Simulation summary

With PBEsol on HSE06 geometries, we obtain for an Au-on-Ga substitution (Au<sub>Ga</sub>) in GaAs (charge +1, spin 3/2, about C3v symmetry, nucleus: Ga with 4 As at 2.45 to 2.47 Å, 4.04 Å from the atom with the most spin, mean of 3 alike) (remark: the ground state is unsure; not a gapped ground state in this method) a net spin on the atom (in its Voronoi cell) of 0.021 electrons.
Calculations on an ordered monolayer of the carboxylic acid C13H26O2 (R-COOH → RCOO* + ½ H2, R = dodecyl) on pristine (10-10) facet of Ru (coverage 4.36 molecules nm⁻², 1 per surface cell) with optB88-vdW on rev-vdW-DF2 geometries (remark: this kind of calculation missed its lab check; such changes were mostly too negative; noisy by about 0.05 eV) yield a change in work function on coating of -1.37 eV.
With r2SCAN+rVV10//rev-vdW-DF2, we obtain for the reaction MoOCl4* → MoOCl3* + Cl* on Si-terminated tetragonal MoSi2(112) precovered with 3.2 N(CH3)2 per nm² (1.24 nm² cell) (remark: the same calculation in rev-vdW-DF2 missed its lab check on clean surfaces' barriers; the barrier may be too high, as the path starts above the reactants' lowest state; the surface itself rearranges) an activation barrier from the adsorbed reactant of 0.41 eV, an energy of the transition state relative to the gas-phase reactant of -2.76 eV and an energy of the transition state less that on the clean surface, both relative to the gas of 0.34 eV.
Calculations on a C atom (in a molecule with no bond to the surface; bonded to O and 3 C; C-O 1.42 Å, C-C 1.53 Å) of intact adsorbed Hf(OtBu)4 on β-Si3N4(0001) with 6.0 NH2 and 6.0 NH per nm² (coverage 0.67 per nm²) with PBEsol ΔSCF on r2SCAN+rVV10 geometries (remark: its lab check passed, but had no case like this) yield a core-level C 1s binding energy (from the vacuum level of the adsorbate-free surface, calibrated to one measured line) of 291.74 eV.
With PBE0-D3(BJ)/SMD//B3LYP-D4, we obtain for the breaking of the germanium–germanium bond in GeH(GeH<sub>3</sub>)(OH)-GeH<sub>3</sub> (a molecular model of germanium) by the OH⁻ anion with the N(CH<sub>3</sub>)<sub>4</sub>⁺ cation in water (3 additional explicit water molecules, 1 M preassociated etchant, associative pathway) (remark: this method missed its lab check) a Gibbs energy of the reactant complex relative to the separated reactants (25 °C) of 3.4 kJ/mol, a Gibbs energy of the first transition state relative to the separated reactants (Ge-O forms and H transfer, 25 °C) of 34.5 kJ/mol, a Gibbs energy of the first intermediate relative to the separated reactants (adduct, 25 °C) of 27.2 kJ/mol, a Gibbs energy of the second intermediate relative to the separated reactants (with the bond broken and a new group on the center, 25 °C) of 48.4 kJ/mol, a Gibbs energy of the third transition state relative to the separated reactants (H transfer, 25 °C) of 66.3 kJ/mol and a Gibbs energy of the product complex relative to the separated reactants (25 °C) of 13.4 kJ/mol.
Calculations on the recoil ejection of AlF from the surface of surface obtained by adding 2.2 F atoms per nm² to bare Al(110) (COM kick to AlF along the outward normal, 7 Al-Al bonds to slab, group's Al at depth 1.67 Å from topmost atom, A<sub>cell</sub> = 0.90 nm², T = 0 K) with r2SCAN+rVV10 on r2SCAN geometries (remark: the same calculation in r2SCAN missed its lab check on differences between elements' cohesive energies) yield a frozen-atom removal energy (to take neutral AlF far away with every atom frozen) of 2.44 eV.
Calculations on a Hf–S defect pair (Hf<sub>Si</sub>–S<sub>O</sub>) in quartz (SiO<sub>2</sub>) [P3<sub>2</sub>21, #154] (charge -1, spin 1/2, about C1 symmetry, nucleus: S with 1 Si at 2.06 Å and 1 Hf at 2.42 Å, part of the defect, 2.42 Å from the atom with the most spin) with DD-PBE0 on HSE06 geometries (remark: this charge is never the stable one; the isotropic part lacks core polarization) yield an isotropic ³³S hyperfine coupling a of 9.52 MHz and an axial ³³S hyperfine coupling b (A∥ = a + 2b) of 13.2 MHz.
With r2SCAN on HSE06 geometries, we obtain for a Mg–Li defect pair (Mg<sub>Hf</sub>–Li<sub>i</sub>) in monoclinic HfO<sub>2</sub> (charge 0, spin 1/2, about C1 symmetry, nucleus: O with 1 Li at 2.18 Å, 2 Hf at 2.18 to 2.25 Å and 1 Mg at 2.26 Å, with the most spin) (remark: this charge is never the stable one) a quadrupole coupling eQVzz/h of ¹⁷O of -12.5 MHz and a net spin on the atom (in its Voronoi cell) of 0.711 electrons.
Calculations on thermal ALD of RuAl on Al/Ru-terminated RuAl(110) from Ru3(CO)12, then Al(CH3)3 (doses: 10 Pa for 2 s then 100 Pa for 10 s, with 5 s purges) with a mean-field microkinetic model on optB88-vdW//rev-vdW-DF2 (worse than guessing on published processes) (remark: this model missed its lab check; growth from the precursor alone may be false; the model has no sink for the precursor's carbon, so any that stays limits growth; saturation is unsure, as dense layers rebuild the surface; no growth of RuAl, with solid C favoured; that may be false, as this functional puts deposition too far uphill) yield a net Al growth per cycle (100 °C) of 0.00 atoms/nm², a net Ru growth per cycle (100 °C) of 0.00 atoms/nm², a net Al growth per cycle (200 °C) of 0.00 atoms/nm², a net Ru growth per cycle (200 °C) of 0.00 atoms/nm², a net Al growth per cycle (300 °C) of 0.00 atoms/nm² and a net Ru growth per cycle (300 °C) of 0.00 atoms/nm².
Calculations on the band of the Si-N stretch of NH2 bonded to Si (one mode per cell) at the reacting site after the step NH3(g) → NH2* + H* (at the two atoms of one dimer (bare Si and bare Si)) on bare Si(001)-2×1 (in-plane cell area of 2.4 nm²) with PBEsol (remark: not checked against measurements; the product may have lower forms; rough, from few k-points) yield an infrared intensity (per cell, summed over both in-plane directions) of 19 km/mol.
Calculations on a Ga atom (with a share of the trapped electrons; neighbours O at 1.85, 1.93 and 1.99 Å; nearest metal Ga at 2.47 Å; 1.46 Å from the defect) at an O vacancy with one H 2.4 Å away (charge -1; as H on metal; the missing O was bonded to 4 Ga; the metals nearest to the vacant site are Ga at 1.2 Å, Ga at 1.5 Å, Ga at 3.2 Å, Ga at 3.4 Å and Ga at 3.4 Å) in a-Ga<sub>2</sub>O<sub>3</sub> with HSE06 ΔSCF on r2SCAN geometries (remark: not checked against measurements; a learned potential made the glass; metals trap two of the electrons; without the cell's charged background, about 0.2 eV higher per unit of positive charge) yield a core-level Ga 2p binding-energy shift (relative to its element's mean in the defect-free film) of -0.13 eV.
With r2SCAN+rVV10, we obtain for a free-standing (010) film of 6 cation layers cut from non-polar orthorhombic (Pbcn) ZrO2 (indexed on a 5.0 × 5.6 × 5.2 Å cell, with 2 H2O taken up on each face per 26 Å² cell) (remark: not checked against measurements; the Pbcn crystal isn't quite a minimum; it may have no barrier to the lower form; only metastable) an energy relative to the bulk monoclinic (P21/c) phase and free H2O at 0 K of 133.2 meV per cation and an energy above the lowest structure found for this film of 127 meV per cation.